Computed values

## free-standing (110) slab of tetragonal (P42/nmc) HfO$_2$ with 8 cation layers, 3.6 x 3.6 x 5.2 Å reference cell for hkl, uncovered surfaces
r2SCAN+rVV10 results
remark: not checked against measurements; it may have no barrier to the lower form; only metastable
effective coordination number (ECoN) of cation layer 1 from the higher-vacuum-level surface: 4.9
effective coordination number (ECoN) of cation layer 2 from the higher-vacuum-level surface: 6.3
effective coordination number (ECoN) of cation layer 3 from the higher-vacuum-level surface: 6.6
effective coordination number (ECoN) of cation layer 4 from the higher-vacuum-level surface: 6.6
effective coordination number (ECoN) of cation layer 5 from the higher-vacuum-level surface: 6.7
effective coordination number (ECoN) of cation layer 6 from the higher-vacuum-level surface: 6.5

## beta-Ga$_2$O$_3$ in C2/m, no. 12, As dopant on a Ga site, charge +1, spin 1/2, on the Ga site with 4 O at a mean 1.84 Å, about Cs symmetry, nucleus: Ga with 6 O at 1.92 to 2.11 Å, 3.54 Å from the atom with the most spin, mean of 2 alike
PBEsol on HSE06 geometries results
remark: this charge is never the stable one
⁶⁹Ga quadrupole coupling constant: 17.5 MHz
Voronoi spin population of the atom: 0.008 electrons